Simulation summary

Compound, Space group, Case, Method, Result
HgZnSeS, No. 9, "ε_[010] = +2.4%, uniaxial", DFT-r2SCAN, "energy relative to the unstrained cell 2.649 meV/atom; uniaxial stress, positive in tension 1.470 GPa"
calcium peroxide, No. 63, ε_biax = +3% in the (001) plane, DFT-r2SCAN, "energy relative to the unstrained cell 10.49 meV/atom; mean in-plane stress, positive in tension 4.042 GPa"
rutile germanium dioxide, -, "ε_[110] = +2%, uniaxial", PET-OMat-S (machine-learned potential), "energy relative to the unstrained cell 4.024 meV/atom; uniaxial stress, positive in tension 6.383 GPa"
ordered Sc0.75Al0.25N, No. 221, ε_biax = +4.5% in the (001) plane, PET-OMat-S (machine-learned potential), "energy relative to the unstrained cell 49.20 meV/atom; mean in-plane stress, positive in tension 14.48 GPa"
C40 vanadium disilicide, No. 180, "+2% biaxial strain parallel to (11-20), zero out-of-plane strain", MACE-MPA-0 (machine-learned potential), "energy relative to the unstrained cell 16.53 meV/atom; mean in-plane stress, positive in tension 9.849 GPa"
ordered Al2Se1.5S1.5, No. 8, "ε_[001] = -1%, uniaxial", rVV10, "energy relative to the unstrained cell 0.641 meV/atom; uniaxial stress, positive in tension -0.938 GPa"
ScGaAl2N4, P3m1, "+1% uniaxial strain along [0001], other dimensions held", r²SCAN+D3(BJ)-ATM, "energy relative to the unstrained cell 1.166 meV/atom; uniaxial stress, positive in tension 3.234 GPa"
LiIrTe2, No. 164, shear strain of +6.75% between the [11-20] and [1-100] directions, r²SCAN+SOC, energy relative to the unstrained cell 16.56 meV/atom; shear stress 3.541 GPa